{"formula": "tetragonal TiAgSi2", "sg": "P4/nmm", "xc": "LDA", "remark": "doubtful: it includes the strain energy of another functional's geometry", "formation enthalpy [eV/atom]": -0.3}